First-principles data

| Compound | System | Theory | Remark | Bond length N-C [Å] | Bond length N-Hf [Å] | Height above the adsorbate-free surface's top heavy atom [Å] |
|---|---|---|---|---|---|---|
| fluorinated (001)-oriented m-HfO2 slab with 7.6 bridge-bonded F atoms per nm² | N atom (bonded to 2 C and Hf; one of 2 alike) of intact adsorbed Hf(NMe2)4, adsorbed at an areal density of 0.95/nm² | r2SCAN+rVV10 | one of several forms of this termination; the surface is metastable, as it has a lower form | 1.45 | 2.04 | 2.7 |